First-principles data

ZrMoGe in I4/mmm / r2SCAN, harmonic / lowest optical phonon at Γ (negative if imaginary) by r2SCAN: 119 cm⁻¹ / highest phonon at Γ without the LO shift by r2SCAN: 263 cm⁻¹ / lowest phonon among the waves that double the cell (negative if imaginary) by r2SCAN: -56 cm⁻¹ / most imaginary phonon (negative, or 0 if there is none) by r2SCAN: -56 cm⁻¹ / top of the phonon spectrum by r2SCAN: 283 cm⁻¹
Hf4Zn4Cd2Ba7O21 in I-4m2 / r2SCAN, harmonic / lowest optical phonon at Γ (negative if imaginary) by r2SCAN: 37 cm⁻¹ / highest phonon at Γ without the LO shift by r2SCAN: 729 cm⁻¹ / lowest phonon among the waves that double the cell (negative if imaginary) by r2SCAN: 36 cm⁻¹ / most imaginary phonon (negative, or 0 if there is none) by r2SCAN: 0 cm⁻¹ / top of the phonon spectrum by r2SCAN: 729 cm⁻¹ / mean phonon frequency by r2SCAN: 274 cm⁻¹
Ga5Be2Ti8Hf12Sb9 in P-62m, element: Sb / r2SCAN+rVV10, harmonic / lowest optical phonon at Γ (negative if imaginary) by r2SCAN: 63 cm⁻¹ / highest phonon at Γ without the LO shift by r2SCAN: 565 cm⁻¹ / lowest phonon among the waves that double the cell (negative if imaginary) by r2SCAN: 40 cm⁻¹ / most imaginary phonon (negative, or 0 if there is none) by r2SCAN: 0 cm⁻¹ / top of the phonon spectrum by r2SCAN: 565 cm⁻¹ / mean phonon frequency by r2SCAN: 180 cm⁻¹
ZrNb8 in I4/mmm / r2SCAN, harmonic / lowest optical phonon at Γ (negative if imaginary) by r2SCAN: 99 cm⁻¹ / highest phonon at Γ without the LO shift by r2SCAN: 215 cm⁻¹ / lowest phonon among the waves that double the cell (negative if imaginary) by r2SCAN: 35 cm⁻¹ / most imaginary phonon (negative, or 0 if there is none) by r2SCAN: 0 cm⁻¹ / top of the phonon spectrum by r2SCAN: 215 cm⁻¹ / mean phonon frequency by r2SCAN: 138 cm⁻¹
Al5Au3Sc2 in Cmc21, element: Al / r2SCAN, harmonic / lowest optical phonon at Γ (negative if imaginary) by r2SCAN: 45 cm⁻¹ / highest phonon at Γ without the LO shift by r2SCAN: 355 cm⁻¹ / lowest phonon among the waves that double the cell (negative if imaginary) by r2SCAN: 28 cm⁻¹ / most imaginary phonon (negative, or 0 if there is none) by r2SCAN: 0 cm⁻¹ / top of the phonon spectrum by r2SCAN: 355 cm⁻¹ / mean phonon frequency by r2SCAN: 195 cm⁻¹